Calculated properties

KNaTc2Cl12 in R-3m by DFT-PBEsol → density of states N(E) averaged over approximately E_F ± 0.4 eV 0.818 states/eV per atom
In4GeS3(1 0 0) in Pmmn, 8.3 Å thick by SevenNet-l3i5 (machine-learned potential) → surface energy per unit area 0.10 J/m2
ordered Mg2Si0.25Ge0.75 in Pm-3m, substitutional antimony impurity at the germanium site, 1-in-6 replacement by DFT (LDA) (remark: doubtful: it includes the strain energy of another functional's geometry) → ΔE_sub 0.22 eV
ordered ZrHf2Se0.5S0.5 in Amm2 by DFT-PBEsol → polycrystalline P-wave velocity 4.420 km/s, transverse acoustic velocity v_T in polycrystalline form 2.361 km/s, elastic-constant Debye temperature T_D 294.0 K
HfZrN in P3m1 by PET-OMat-S (machine-learned potential) → frequency of the lowest Γ-point optical mode (negative values denote imaginary frequencies) 126.2 cm⁻¹
MnTeMoO6, neutral manganese monovacancy in a sheet, calculated in a cell of 36 atoms by HISS (remark: doubtful) → EA 5.44 eV
Ge2Bi2STe4 in R3m, neutral tellurium monovacancy (next to 3 Bi), calculated in a cell of 36 atoms by DFT-HSE06 → theoretical largest spacing between adjacent energy levels near the Fermi level 0.457 eV, theoretical ε(lowest unoccupied) − ε(highest occupied) 0.457 eV
GdPd2Ga2Si in Cmmm by PET-OMat-S (machine-learned potential) → bulk modulus K 108 GPa
IrBiSe in P21/c, (100) surface, 12.7 Å film by BEEF-vdW → EA 4.48 eV
MnFe2CoPt2(1 1 0) in P4mm, 3.7 Å thick by DFT-PBEsol → mean nearest-neighbour distance 2.475 Å, height difference between the highest and lowest nuclei in the film 2.064 Å, shortest interatomic distance 2.362 Å
Ba5Bi2O2 in C2/m by DFT-HSE06 → enthalpy of formation -1.76 eV per atom
La2Ni4AgP3 in P-4m2, neutral Ni interstitial, 30-atom cell by r²SCAN+rVV10 → density of states N(E) averaged over approximately E_F ± 0.4 eV 0.498 states/eV per atom
Sc3Ru2PdIn3(10-10) in P-62m, 19.8 Å thick by DFT-PBEsol → work function 3.85 eV
ZrAu2Al(1 1 0) in Fm-3m, 7.0 Å thick by DFT-r2SCAN → surface energy per unit area 1.39 J/m2
RbKAuSb in Ama2, neutral K vacancy, 32-atom cell by DFT-r2SCAN → net spin magnetization integrated over the cell 0.995 Bohr magnetons, maximum spin magnetic moment on a single atom 0.082 Bohr magnetons
Cs2MoO2S2(0 0 1) in C2/c, 8.7 Å thick by DFT-HSE06 → IP 6.18 eV
Nb2Sn3(0 0 1) in Cmce, 14.2 Å thick by rev-vdW-DF2 → density of states N(E) averaged over approximately E_F ± 0.2 eV 0.645 states/eV per atom
Ti5Co6Zn in Immm by DFT-PBEsol → bulk modulus K 181 GPa
LuWN3 in C2/c by SevenNet-l3i5 (machine-learned potential) → enthalpy of formation -1.07 eV per atom
Si4PN3 in C2/m by DFT-r2SCAN (remark: doubtful: the gap is so narrow that the bands may be inverted) → m_h* (harmonic average over directions) 0.314 m₀
Pt2Cu, film, in (001) orientation,, roughly 11 Å in thickness, outermost Pt sites occupied by Ni by DFT-HSE06 → theoretical band gap 0.00 eV
CaY2Te3, (010) film, about 9 Å thick, with Mg for the outermost Ca by DFT-HSE06 → theoretical band gap 0.00 eV
KPH in P1 by DFT-PBEsol → electron band mass 0.48 m₀
MoSiGe in P3212 by MACE-MPA-0 (machine-learned potential) → bulk modulus K 208 GPa
IrGa2(10-10) in P-62m, 18.4 Å thick by GAM → theoretical band gap 0.00 eV
Nb3TiC2Sn2 in P3m1 by MS1 → density of states N(E) averaged over approximately E_F ± 0.4 eV 0.506 states/eV per atom
tantalum disulfide, 2D form by vdW-DF-cx (remark: doubtful: the cell's symmetry or starting geometry may have kept it from a lower structure) → density of states N(E) averaged over approximately E_F ± 0.4 eV 0.629 states/eV per atom
YHfSb in P4/nmm, (100) surface, 8.5 Å film by HSE12s → work function 3.72 eV
IrIn2 in Fm-3m by DFT-PBEsol → ν_VRH 0.368, polycrystalline P-wave velocity 3.883 km/s, transverse acoustic velocity v_T in polycrystalline form 1.773 km/s, elastic-constant Debye temperature T_D 215.4 K
Nb5V(0 1 0) in C2/m, 6.8 Å thick by optB88-vdW (remark: doubtful) → density of states N(E) averaged over approximately E_F ± 0.2 eV 1.336 states/eV per atom
Bi3SbGe2O10 in P1 by MACE-MPA-0+D3(BJ) (machine-learned potential) → bulk modulus K 63 GPa
Nb2IrPdSi2(0 1 0) in Pmc21, 22.0 Å thick by vdW-DF3-opt1 → theoretical band gap 0.00 eV